At the r2SCAN level, CaSi7As2 (space group P-4m2, No. 115) shows an E_f of -0.2 eV/atom.

According to r2SCAN, RaO (space group Fm-3m) has a V/N of 24 Å³ per atom.